transition-state theory on ωB97M-V//r2SCAN+rVV10 run on OH-terminated amorphous HfO2 (6.7 OH nm⁻²), reaction [C4H9S]* + Ru(EtCp)2 → EtCp* + [C4H9S]Ru(EtCp) (Ru(EtCp)2 = bis(ethylcyclopentadienyl)ruthenium) at a full inhibitor layer of butanethiol (bound by BuSH + OH* → C4H9S* + H2O; 3.3 per nm²), less one molecule per cell,, 1.19 nm² surface unit cell, gas-phase pressure of 10 Pa (remark: not checked against measurements; a lower path may exist; from a constrained structure, not a true saddle; one patch of a glass that a learned potential made; the constraint may raise the top; the separated products may be too high; the true top may be higher; with estimated vibrations) finished: log10 of the net rate per site in s⁻¹, ignoring competing reactions (150 °C) = -36.6, log10 of the net rate per site in s⁻¹, ignoring competing reactions (250 °C) = -30.0, log10 of the net rate per site in s⁻¹, ignoring competing reactions (350 °C) = -25.4
transition-state theory on optB88-vdW//r2SCAN+rVV10 run on clean Ru(0001), reaction Hf(OtBu)4 → C16H35HfO4* + H* (by C-H scission; Hf(OtBu)4 = tetrakis(tert-butoxo)hafnium) at a full inhibitor layer of pyridine (bound by pyridine → pyridine*; 2.5 per nm²), less one molecule per cell,, 1.57 nm² surface unit cell, gas-phase pressure of 10 Pa (remark: not checked against measurements; assumes that the H is carried off; with estimated vibrations) finished: log10 of the net rate per site in s⁻¹, ignoring competing reactions (150 °C) = 0.2, log10 of the net rate per site in s⁻¹, ignoring competing reactions (250 °C) = -0.9, log10 of the net rate per site in s⁻¹, ignoring competing reactions (350 °C) = -1.6
transition-state theory on ωB97M-V//r2SCAN+rVV10 run on amorphous Si3N4 surface with 4.3 NH2 nm⁻² and 4.3 NH nm⁻², reaction Mo(CO)6 → Mo(CO)5* + CO at a full inhibitor layer of pivalic acid (bound by tBuCOOH + NH2* → C5H9O2* + NH3; 3.4 per nm²), 1.16 nm² surface unit cell, gas-phase pressure of 10 Pa (remark: not checked against measurements; from a constrained structure, not a true saddle; its edge-sharing tetrahedra may be unusually reactive; one patch of a glass that a learned potential made; the final products' energy is unknown; the slab has a lower form; with estimated vibrations) finished: log10 of the net rate per site in s⁻¹, ignoring competing reactions (150 °C) = -67.8, log10 of the net rate per site in s⁻¹, ignoring competing reactions (250 °C) = -54.9, log10 of the net rate per site in s⁻¹, ignoring competing reactions (350 °C) = -46.1
transition-state theory on r2SCAN+rVV10 run on amorphous MoO3 with 4.1 OH per nm² (a model of molybdenum's native oxide), reaction C3H9OSi* + H2O → C3H10OSi + OH* at a full inhibitor layer of (dimethylamino)trimethylsilane (bound by SiMe3(NMe2) + H* → SiC3H9* + C2H7N; 2.7 per nm²), 1.46 nm² cell, gas at 10 Pa (remark: this method missed its lab check on layers' densities and losses; a higher saddle may lie on the way; one patch of a glass that a learned potential made; the loss may only thin the layer) finished: log10 of the net rate per site in s⁻¹, ignoring competing reactions (150 °C) = -1.2, log10 of the net rate per site in s⁻¹, ignoring competing reactions (250 °C) = -0.6, log10 of the net rate per site in s⁻¹, ignoring competing reactions (350 °C) = -0.4, log10 of the net rate per site in s⁻¹, ignoring competing reactions (450 °C) = -0.2